Simulation summary

transition-state theory on r²SCAN+rVV10 predicts that the reaction MoCl5 → MoCl4* + Cl* on bare NiSi(010), in the setting Pnma, whose b is the shortest axis (1.13 nm² cell, gas at 10 Pa) (remark: this method missed its lab check on sticking probabilities; an upper limit; no saddle was found; the slab has a lower form) has a log10 of the probability of reaction per gas-surface collision at 250 °C of 0.0.
PBE0-D3(BJ) predicts that the gas-phase reaction vtms → CH3CHCH2 + Si(CH3)2 (vtms: vinyltrimethylsilane, SiC5H12) (remark: not checked against measurements) has a heat of reaction, ΔH, at 298 K of 266.0 kJ mol⁻¹ and a ΔS_rxn (298 K, 1 bar) of 172 J/(mol K).
r²SCAN ΔSCF gives a carbon-on-oxygen substitution complexed with an oxygen vacancy in beta-Ga2O3 [C2/m, no. 12] (charge -2, on the O site with 3 Ga at 1.84 to 1.94 Å and the O site with 4 Ga at 1.87 to 2.07 Å, atom: O with 4 Ga at 1.82 to 2.27 Å, 2.8 Å from the defect) (remark: such values missed their lab check) an O 1s BE shift referenced to the same crystallographic site in the pristine host of -1.35 eV, an O 1s binding energy minus its site-averaged value in the defect-free lattice of -1.25 eV, an initial-state term of ΔE_B(O 1s) (defective minus perfect crystal, same site) of -1.31 eV and a final-state relaxation contribution to the O 1s BE shift from the perfect-lattice value at the same site of -0.04 eV.
LAK on r²SCAN geometries gives an O atom (bonded to 1 In, 1 Ga and 1 Zn at 1.81 to 2.09 Å) in amorphous In-Ga-Zn oxide (In:Ga:Zn = 1:3:2) (defect-free, quenched sample 4) (remark: such values missed their lab check; a learned potential made the glass) a ¹⁷O quadrupolar coupling constant C_Q of 4.71 MHz.
r²SCAN predicts that an In atom (bonded to 6 O; 2.54 Å from the defect) at interstitial H (charge +1; as a hydroxyl; nearest metals In at 2.5 Å, In at 2.8 Å, In at 2.9 Å, In at 3.1 Å and In at 3.1 Å) in amorphous phase of In-Ga-Zn-O with 3:1:1 cation stoichiometry (remark: not checked against measurements; a learned potential made the glass; without the cell's charged background, about 0.2 eV higher per unit of positive charge; with the core hole its sign may differ) has an initial-state In 1s core-level binding energy shift relative to the In average in the defect-free film of 0.52 eV and a defect-induced initial-state shift in the In 1s binding energy of the same atom of 0.44 eV.
r²SCAN+rVV10 gives a free-standing (-111) film of 6 cation layers cut from monoclinic (P21/c) ZrO2 (with 2 H2O taken up on each face per 44 Å² cell) (remark: not checked against measurements) a CN_eff (cation layer 1 from the surface, two-face average) of 6.5, a CN_eff (cation layer 2 from the surface, two-face average) of 6.7 and a CN_eff (cation layer 3 from the surface, two-face average) of 6.7.
r²SCAN on PBEsol geometries gives randomly placed Hf atoms on Al sites in HfAl [Cmcm] (6.2 per 100 lattice sites, or 12% of the Al sites) an electronic density of states at the Fermi energy, N(E_F) of 0.58 states/(eV atom).
r²SCAN+rVV10//rev-vdW-DF2 predicts that the reaction C2* → 2 C* on Ru(0001) (remark: not checked against measurements) has a Δ_rE for separately adsorbed species of -0.87 eV.
CCSD(T)//ωB97X-D3(BJ) gives the gas-phase dissociative ionization e⁻ + HNEt2 → CH3CH2NHCH2CH2⁺ (rearranged) + H + 2 e⁻ (parent molecule: diethylamine) a thermochemical onset at 0 K of 9.08 eV.
rev-vdW-DF2 gives Na_B defect in a freestanding h-BN monolayer a stable defect charge q (E_F = midgap) of 0.00 e.
r²SCAN on r²SCAN+rVV10 geometries predicts that a freestanding (110)-oriented HfO2 thin film 8 cation layers thick, cut from the ferroelectric orthorhombic Pca2_1 phase (polar axis c, with 1 × (O replaced by 2 F) on each face per 36 Å² cell) (remark: not checked against measurements) has a surface energy per unit area (mean of both faces, relative to the crystal and free HF and H2O at 0 K) of 0.39 J m-2, a ΔE vs. bulk m-phase (P21/c) and free HF and H2O at 0 K of 171.8 meV per cation, an energy of the parent bulk crystal relative to the bulk monoclinic (P21/c) phase of 61.7 meV per cation, a total-energy change per oxygen atom of the bare film replaced by 2 F, with uptake of HF and release of H2O (exothermic if negative) of -3.269 eV and an absolute vacuum-level difference between the two surfaces of 0.00 eV.
HSE06 on r²SCAN geometries gives Al_i in amorphous TeO2 (charge +1, Fermi level at mid-gap, mean over cells' lowest sites) (remark: not checked against measurements; a learned potential made the glass) a solution energy (atomic Al reference) of -8.33 eV.
r²SCAN with semicore states predicts that an O atom (bonded to 2 Ga at 1.80 to 1.81 Å) in amorphous oxide of Ga and Zn in the atomic ratio 1:1 (defect-free, quenched sample 1) (remark: such values missed their lab check; a learned potential made the glass; the sign means little, as η is near 1) has a ¹⁷O quadrupolar coupling constant C_Q of 4.22 MHz.
HSE06 + one-dimensional multiphonon theory gives a sulfur-on-oxygen substitution in InGaZnO4 [P2/m, no. 10] (with its cations ordered, on the O site with 2 Ga + 2 Zn neighbours at a mean 1.99 Å, net spin 1 μB at charge +3 and 0 μB at charge +2, in a metastable form at charge +3) (remark: one charge is never the lowest (negative U); an unsure charge correction; the repulsion is overstated; such values missed their lab check badly, and real capture can be far faster) a direct non-radiative multiphonon capture cross-section for holes at 300 K, defect initially in charge state +2 of 3.2e-24 cm², a direct non-radiative multiphonon capture cross-section for holes at 450 K, defect initially in charge state +2 of 1.4e-22 cm², a hole capture coefficient C_p at 300 K by direct multiphonon capture, initial charge state +2 of 2.6e-17 cm³/s and an activation energy of the hole capture cross section near 300 K for charge state +2 of 0.27 eV.
rev-vdW-DF2//r²SCAN+rVV10 predicts that NMe3 adsorbed on bare α-Al2O3(0001) (coverage 0.73 per nm², intact) has an adsorption energy, defined as E(adsorbate/surface) − E(surface) − E(free adsorbate) of -2.10 eV.
r²SCAN+rVV10 gives a C atom (bonded to 3 H and Ga; one of 3 alike) of intact adsorbed GaMe3 on bare MgO(100) surface (coverage 0.71 per nm²) a smallest bond length d(C–H) of 1.09 angstrom, a longest C–H bond length of 1.10 angstrom, a C–Ga bond length of 1.99 angstrom and a vertical distance above the highest heavy atom of the adsorbate-free surface of 2.8 angstrom.
r²SCAN+rVV10 gives polar orthorhombic (Pca21) Hf0.5Zr0.5O2 with Er on 12.5% of the cation sites and compensating vacancies on 3.12% of the O sites (stress-free, one quasi-random Hf14Zr14Er4O62 cell, uniform polarization reversal through the tetragonal structure) (remark: not checked against measurements; the reversed state isn't stable) an energy barrier to the tetragonal phase of 19.6 meV per formula unit.
r²SCAN+rVV10//rev-vdW-DF2 gives Al(CH3)Cl2* dissociation into AlCl2* and CH3* on Cu(111) (remark: this method puts whole depositions too far uphill) a Δ_rE for separately adsorbed species of 0.46 eV.
DD-PBE0 on HSE06 geometries predicts that an aluminum-on-titanium substitution complexed with an oxygen vacancy in rutile (TiO2) (charge +2, spin 1/2, about C1 symmetry, nucleus: Al with 5 O at 1.77 to 1.92 Å, part of the defect, 1.92 Å from the atom with the most spin) (remark: the isotropic part lacks core polarization) has a ²⁷Al isotropic hyperfine coupling constant of -20.4 MHz and a ²⁷Al anisotropic hyperfine constant b (A∥ = a + 2b) of 1.13 MHz.
rev-vdW-DF2 predicts that c-SiSiSi/Rh(111) (remark: this method missed its lab check; an adsorbate's atoms are at most weakly bonded to each other) has an E_form using SiH4 gas and H2 gas as references of -4.31 eV.
HSE06 predicts that La6Pd13Zn4 [Im-3m, no. 229] (r2SCAN structure) has a ρ₀λ figure of merit in the constant-mean-free-path approximation of 27.3 ×10⁻¹⁶ Ω m².
HSE06 on r²SCAN geometries predicts that interstitial Mg at the threading screw (c-type) dislocation in GaN [P63mc] (Burgers vector [0001], line along [0001], lowest core structure found, one defect per 10.4 Å of line) (remark: not checked against measurements) has a stable q (core site, E_F − E_V = E_g/2) of 0.00 e, a lowest-formation-energy charge state in the bulk crystal, E_F at midgap of 2 e, a +2/0 charge-state transition energy at the dislocation core, referenced to the bulk valence band edge of 1.52 eV and a 0/-2 charge-state transition energy at the dislocation core, referenced to the bulk valence band edge of 2.84 eV.
ωB97X-D3(BJ) gives the transition state of the gas-phase protolysis SiHCl3 + HCOOH → SiHCl2OCHO + HCl (singlet path) an imaginary frequency magnitude of 99 cm-1 and a Σq_Hirshfeld (atoms of reactant 1) of -0.26 e.
ωB97M-V//ωB97X-D3(BJ) gives gaseous AlCl2(dmp) (name: dichloro(3-dimethylaminopropyl)aluminium) (remark: not checked against measurements; the ion is at best metastable; a dipole-bound anion wouldn't show in this basis) an adiabatic electron affinity (AEA) of -0.67 eV.
r²SCAN+rVV10 predicts that a gain peak (mostly the scissor of NH2 bonded to Mo) in the infrared difference spectrum (after less before, reacting groups only, field normal to the surface, 20 cm-1 line width) of the step N-MoCl4* + NH3 → N-MoCl3(NH2)* + HCl (earlier: MoCl5 binds at N-H and loses Cl as HCl; one surface proton had also moved) on β-Si3N4(0001) with 6.0 NH2 and 6.0 NH per nm² (1.5 nm² cell) (remark: not checked against measurements; the product may have lower forms) has an IR band strength gained per cell, quoted for a single line with the same peak height of 19 km/mol.
r²SCAN+rVV10 gives adsorbed O atom on the bare (110) surface of GaAs (coverage 0.74 per nm²) (remark: a bond of the surface opens) a Q_Bader(adsorbate), net of -1.20 e, a ΔE_vac on adsorption of 0.09 eV and an adsorbate magnetic moment, Hirshfeld spin analysis, magnitude of 0.00 μB.
PBEsol predicts that an isolated Al adatom on tetragonal D0_22 Al3Nb(001) with Al termination (ideal cut, lowest-energy termination) (remark: the same calculation in r2SCAN missed its lab check on pure metals' adatoms; this ideal face wouldn't be stable in equilibrium) has a migration activation energy of 0.79 eV and a migration barrier counted from the lowest metastable state on its path of 0.69 eV.
r²SCAN predicts that diffusive transport of oxygen along the Cu(111)/TiN(111) coincidence interface (TiN terminated by N) (matched at 4:3 surface cells, rotated by 30°, TiN strained by -2.4% and -2.4%) (remark: this method missed its lab check; an idealized interface) has a ΔE_sub of O relative to the most stable O state there of 0.00 eV and an energy penalty for interstitial occupancy by O relative to its most stable state there of 0.36 eV.
ωB97M-V//ωB97X-D3(BJ) predicts that gaseous Ta(tBu)Cl4 (name: (tert-butyl)tetrachlorotantalum) (remark: not checked against measurements) has a vertical IP of 10.03 eV, an adiabatic ionization energy of 8.18 eV, an E(neutral) − E(anion) with both at the neutral equilibrium geometry of 2.04 eV, an adiabatic electron affinity (AEA) of 2.35 eV and a VDE of the anion of 2.61 eV.
rev-vdW-DF2 gives Ti(CH3CH(CH3)OH)(CH3CH(CH3)O)2(NH) adsorbed on N/Ti-terminated TiN(100) a nearest surface N distance from adsorbate Ti of 1.94 angstrom, a minimum Ti-Ti bond length between adsorbate and surface of 2.75 angstrom, a nearest surface Ti distance from adsorbate O of 2.17 angstrom, a nearest surface Ti distance from adsorbate N of 2.09 angstrom, a longest C–C bond in the adsorbed species of 1.53 angstrom and a maximum Ti–O bond distance in the adsorbate of 2.36 angstrom.
r²SCAN+rVV10 gives a freestanding (001)-oriented Hf0.5Zr0.5O2 thin film 2 cation layers thick, cut from the ferroelectric orthorhombic Pca2_1 phase (polar axis c, Hf and Zr in alternate planes, in-plane lattice relaxed, with areas as cut, bare, faces named by its polarization as cut) (remark: not checked against measurements; the film left that phase as it relaxed, and what it became depends on the search) a cation interlayer distance d_1,2, counted from the positive polar face of 2.402 angstrom.
rev-vdW-DF2 gives IrF3 on Ir(111) a minimum Ir-Ir bond length between adsorbate and surface of 2.47 angstrom, a nearest surface Ir distance from adsorbate F of 2.18 angstrom and a maximum Ir–F bond distance in the adsorbate of 2.02 angstrom.